First-principles data

orthorhombic ordered Sr₀.₅Ca₀.₅I₂ [Cmmm, orthorhombic] was studied in HSE06+BSE, where its n_BSE(589 nm) equals 2.101.